According to optB88-vdW//r²SCAN+rVV10, the reaction [C2H5S2]* + HfCl4 → Cl* + [C2H5S2]HfCl3 at a full inhibitor layer of 1,2-ethanedithiol (bound by ethanedithiol + OH* → C2H5S2* + H2O; 3.3 per nm²) on amorphous HfO2 with 6.7 OH per nm² (1.19 nm² cell) (remark: not checked against measurements; one patch of a glass that a learned potential made) has a reaction energy (from the separated reactants to the adsorbed products) of -1.21 eV.